Simulation summary

Compound & Symmetry & Case & Functional & Remark & Result \\
\hline
tetragonal Ir$_3$Rh$_5$ & P4/mmm, No. 123 & (110) facet, slab thickness = 5.7 Å & r²SCAN & - & mean nearest-neighbour distance 2.627 Å; distance between the top and bottom atomic planes of the slab 3.695 Å; min. internuclear distance 2.617 Å \\
vacancy-ordered double perovskite Rb$_2$TiBr$_6$ & - & neutral Rb vacancy (VRb), 36 atoms/cell & PBEsol & - & largest on-site spin moment 0.036 μB \\
C15 PuRh$_2$ & - & Ni incorporated on the Rh sublattice (NiRh), 1 out of 16 & PBEsol+SOC & - & DOS within ~0.4 eV of E$_F$ 2.002 states/eV per atom; total spin magnetic moment of the cell 34.91 μB; largest on-site spin moment 4.521 μB; maximum magnitude of the site-projected orbital moment 2.535 μB \\
monoclinic ZrV$_2$SnSe$_8$ & C2, No. 5 & atomically thin sheet, 2-layer-thick film & LDA & - & work function Φ 5.64 eV \\
Ru3CuNiAl5 & Pm & - & r²SCAN & - & density ρ 7.204 g/cm³; mean nearest-neighbour distance 2.526 Å; cell parameter a 6.484 Å; unit-cell edge length b 3.038 Å; cell length c 6.558 Å; conventional-cell β 91.04 degrees \\
rhombohedral LuTlPo$_2$ & R$\bar{3}$m, No. 166 & (11$\bar{2}$0) facet, slab thickness = 4.4 Å & r²SCAN & - & computed direct band gap 2.013 eV \\
pyrochlore-type La$_2$Zr$_2$O$_7$ & - & Ru incorporated on the Zr sublattice (RuZr), 1 out of 8 & HSE12 & - & computed largest energy gap near the Fermi level 2.883 eV; computed energy gap between occupied and unoccupied states 2.883 eV; total spin magnetic moment of the cell 2 μB; largest on-site spin moment 1.446 μB \\
ZrMn6AlSn5 & P-6m2 & - & PBEsol & - & bulk modulus B$_0$ 136 GPa \\
monoclinic VSn$_2$Se$_6$ & C2/m, No. 12 & - & r2SCAN+D3(BJ) & - & avg. interlayer spacing 5.943 Å \\
tetragonal LiAg$_3$I$_4$ & I$\bar{4}$2m, No. 121 & neutral Li self-interstitial ($\mathrm{Li_{i}}$), 32-atom supercell, elemental reference states & optPBE-vdW & doubtful: it includes the strain energy of another functional's geometry & formation enthalpy 0.33 eV \\
Sr3Cu2Sn4 & C2/m & (001) surface, 9.1 Å film & r²SCAN & - & mean nearest-neighbour distance 2.947 Å; distance between the top and bottom atomic planes of the slab 6.585 Å; min. internuclear distance 2.665 Å \\
monoclinic Zn$_3$AsCl$_3$ & Pm, No. 6 & - & r²SCAN & - & computed largest energy gap near the Fermi level 1.577 eV; computed energy gap between occupied and unoccupied states 1.577 eV \\
tetragonal KMnCl$_3$ & P4/mbm, No. 127 & - & HSE06 & not the ground state & computed E$_g$ 3.93 eV \\
tetragonal Mg$_6$LaSc & P4/mmm, No. 123 & neutral Sc antisite on the Mg site (ScMg) (next to 2 La, 10 Mg and 2 Sc), 32 atoms/cell & r²SCAN & - & DOS within ~0.4 eV of E$_F$ 0.590 states/eV per atom \\
orthorhombic TiMo & Pmmn, No. 59 & (010) facet, slab thickness = 8.9 Å & r²SCAN & - & mean nearest-neighbour distance 2.616 Å; distance between the top and bottom atomic planes of the slab 6.767 Å; min. internuclear distance 2.549 Å \\
epsilon-TiO & - & Cr incorporated on the Ti sublattice (CrTi) (3-fold site), 1 out of 18 & HISS & - & DOS within ~0.4 eV of E$_F$ 0.052 states/eV per atom; spin polarisation near the Fermi level 7.99 %; total spin magnetic moment of the cell 2.005 μB \\
stannite Cu$_2$ZnSiTe$_4$ & - & Sb incorporated on the Te sublattice (SbTe), 1 out of 16 & HSE06 & doubtful: it includes the strain energy of another functional's geometry & substitution energy E$_{sub}$ 1.22 eV \\
trigonal TaNbSi$_3$C$_5$ & P3m1, No. 156 & Sb incorporated on the Ta sublattice (SbTa), 1 out of 4 & LDA & - & DOS within ~0.4 eV of E$_F$ 0.327 states/eV per atom \\
SrLa2SnO6 & P21/c & - & MACE-MPA-0 (machine-learned potential) & - & bulk modulus B$_0$ 79 GPa \\
hexagonal BaPdIn & P$\bar{6}$2m, No. 189 & - & PBEsol & - & formation enthalpy -0.58 eV per atom \\
hexagonal MgScAu$_2$Si$_2$ & P$\bar{6}$m2, No. 187 & - & PBEsol & without LO-TO splitting & highest Γ-point phonon frequency 341 cm-1 \\
monoclinic Ta$_2$Mo$_2$WCrN$_6$ & Cm, No. 8 & - & r²SCAN & - & avg. distance from Mo to its 6 NNs 2.198 Å; avg. distance from W to its 6 NNs 2.193 Å \\
trigonal Mo$_2$C & P$\bar{3}$1m, No. 162 & - & LDA & - & DOS within ~0.4 eV of E$_F$ 0.697 states/eV per atom \\
orthorhombic Ti$_2$Co$_3$NiAl$_{10}$ & Amm2, No. 38 & - & rVV10 & doubtful: it includes the strain energy of another functional's geometry & energy relative to the composition-weighted average of TiNi$_2$Al$_5$ and TiCo$_2$Al$_5$ in their I4/mmm forms -0.729 meV per atom \\
monoclinic TiNiPt$_2$Al$_2$ & Pm, No. 6 & - & PBEsol & doubtful: the average over energy may be far from the value at the Fermi level itself, and can even change the other way & DOS within ~0.4 eV of E$_F$ 0.685 states/eV per atom \\
monoclinic NaZr$_2$TiF$_{11}$ & C2/m, No. 12 & neutral Ti self-interstitial ($\mathrm{Ti_{i}}$), 30-atom supercell, elemental reference states & PBEsol & - & formation enthalpy 2.92 eV \\
trigonal Pb$_2$Bi$_2$S$_5$ & P$\bar{3}$m1, No. 164 & atomically thin sheet, 2-layer-thick film & HSE06 & - & computed E$_g$ 1.33 eV \\
hexagonal FeAl$_6$Si$_2$ & P$\bar{6}$2m, No. 189 & Ge incorporated on the Si sublattice (GeSi), 1 out of 6 & PBEsol & - & DOS within ~0.4 eV of E$_F$ 0.365 states/eV per atom \\
triclinic ordered InAl$_{0.5}$Ga$_{0.5}$Se$_3$ & P1, No. 1 & - & LDA & - & effective mass of electrons 0.13 m_e \\
trigonal Sc$_3$Zn$_2$Ga & P$\bar{3}$m1, No. 164 & Ti incorporated on the Sc sublattice (TiSc) (8-fold site), 1 out of 18 & HSE06 & - & substitution energy E$_{sub}$ 0.74 eV \\
orthorhombic Be$_2$FeRuSi$_2$ & Amm2, No. 38 & - & LDA & doubtful: it includes the strain energy of another functional's geometry & energy relative to the composition-weighted average of BeRuSi and BeFeSi in their I4mm forms 35.02 meV per atom \\
trigonal Ca$_2$Al$_2$Se$_5$ & P$\bar{3}$m1, No. 164 & Zn incorporated on the Al sublattice (ZnAl), 1 out of 8 & DD-r2SCANH & doubtful & total spin magnetic moment of the cell 0.000 μB; largest on-site spin moment 0.000 μB \\